Simulation summary

Within r²SCAN, RbCoTiS3 in P21/m is found to have a field gradient Vzz (Rb) of -5.29 ×10²¹ V/m², a field gradient's asymmetry (Rb) of 0.69, a quadrupole coupling size (Rb) of 17.1 MHz, a highest NQR line (Rb) of 9.18 MHz, a field gradient Vzz (Co) of 2.25 ×10²¹ V/m² and a field gradient's asymmetry (Co) of 0.72. Within r²SCAN, YAl2Si2 in #164 is found to have a field gradient Vzz (Y) of -0.82 ×10²¹ V/m², a field gradient's asymmetry (Y) of 0.00, a field gradient Vzz (Al) of -0.21 ×10²¹ V/m², a field gradient's asymmetry (Al) of 0.00, a quadrupole coupling size (Al) of 0.733 MHz and a highest NQR line (Al) of 0.220 MHz. Within r²SCAN, NpTiS3 in #62 is found to have a field gradient Vzz (Ti) of -3.82 ×10²¹ V/m², a field gradient's asymmetry (Ti) of 0.33, a quadrupole coupling size (Ti) of 22.8 MHz and a highest NQR line (Ti) of 4.83 MHz. AgBi2SbS5 in #36 was studied in r²SCAN+rVV10, where its field gradient Vzz (Ag) equals -10.7 ×10²¹ V/m², its field gradient's asymmetry (Ag) equals 0.74, its field gradient Vzz (Sb) equals -16.4 ×10²¹ V/m², its field gradient's asymmetry (Sb) equals 0.16, its quadrupole coupling size (Sb) equals 215 MHz and its highest NQR line (Sb) equals 64.2 MHz.